- MgZnO2 (Pmc21) with W on 3.12% of the Mg sites (6.6×10²⁰ cm⁻³), ordered alloy, periodic array of neutral dopants, at the undoped r2SCAN lattice, site symmetry m, no spin-orbit coupling: TASK on r²SCAN geometries (remark: not checked against measurements; another form is close in energy, and other methods may prefer it) computed band center of the majority-spin W d states within the gap relative to E$_{VBM}$ 2.36 eV, computed minimum energy of the spin-majority W d level in the band gap, measured from the valence band maximum 2.27 eV, computed upper edge of the majority-spin W d in-gap level relative to the VBM 2.47 eV, percent occupancy of the majority-spin W d level in the forbidden gap 100 %, localisation on the W atom of the majority-spin in-gap W d band 68 %